Computed values

Calculations on a Sr–Sr defect pair (Sr_Hf–Sr_Hf) in monoclinic HfO2 with HSE (remark: the host may rearrange around Sr_Hf–Sr_Hf(0)) yield a metastable transition level above valence band (0/-1) of 1.42 eV and a metastable transition level below conduction band (0/-1) of 4.27 eV.